Computed values

At the DFT-PBEsol level, the (010) surface of WTaO4 in Cmmm (film thickness 7.1 Å) (remark: doubtful) shows a density of states within about 0.2 eV of the Fermi energy of 0.410 states/eV per atom.
According to DFT-PBE, the (10-10) surface of δ-Ni2Al3 in P-3m1 (film thickness 10.5 Å) has a density of states within about 0.2 eV of the Fermi energy of 0.431 states/eV per atom.
According to r2SCAN+rVV10, alpha-tin monoxide in P4/nmm has a density of states within about 0.2 eV of the Fermi energy of 0.034 states/eV per atom.
According to WC, the (111) surface of Al3Cu in Pm-3m (film thickness 6.7 Å) (remark: doubtful) has a density of states within about 0.2 eV of the Fermi energy of 0.403 states/eV per atom.
At the WC level, Nb2TaC3 in Immm shows a density of states within about 0.2 eV of the Fermi energy of 0.327 states/eV per atom.
According to DFT-r2SCAN, a sheet of GeGa2Te4 in R3m (2 layers) has a density of states within about 0.2 eV of the Fermi energy of 0.220 states/eV per atom.
At the DFT (LDA) level, the (110) surface of FePtNi2 in Pmmm (4.2 Å film) shows a density of states within about 0.2 eV of the Fermi energy of 1.186 states/eV per atom, a spin polarization around the Fermi energy of -56.14 % and a largest local magnetic moment (spin contribution) of 2.893 μB.
According to DFT-r2SCAN, the (11-20) surface of Ge3C in P3m1 (film thickness 3.6 Å) has a density of states within about 0.2 eV of the Fermi energy of 0.141 states/eV per atom.
At the DFT-PBE level, Sn4Pt in Ccce (remark: doubtful) shows a density of states within about 0.2 eV of the Fermi energy of 0.299 states/eV per atom.
According to DFT-PBEsol, the (100) surface of CrTiSi2 in Imm2 (film thickness 7.4 Å) (remark: doubtful) has a density of states within about 0.2 eV of the Fermi energy of 0.729 states/eV per atom.
At the DFT (LDA) level, the (100) surface of indium bismuthide in P4/nmm (film thickness 14.9 Å) shows a density of states within about 0.2 eV of the Fermi energy of 0.446 states/eV per atom.
According to DFT-PBE, the (10-10) surface of hcp hafnium (film thickness 5.5 Å) has a density of states within about 0.2 eV of the Fermi energy of 1.480 states/eV per atom.
According to DFT-PBE, Ti2CN in P4/mmm has a density of states within about 0.2 eV of the Fermi energy of 0.319 states/eV per atom and a mean Fermi velocity ⟨v_F⟩ of 5.923 10⁵ m/s.
At the DFT-PBEsol level, the (110) surface of WTiSi4 in F222 (film thickness 6.1 Å) shows a density of states within about 0.2 eV of the Fermi energy of 0.618 states/eV per atom.
At the DFT-PBEsol level, TaWMoSi6 in Fmm2 shows a density of states within about 0.2 eV of the Fermi energy of 0.275 states/eV per atom.
At the DFT-r2SCAN level, the (001) surface of CuTi2 in I4/mmm (film thickness 5.3 Å) shows a density of states within about 0.2 eV of the Fermi energy of 2.572 states/eV per atom.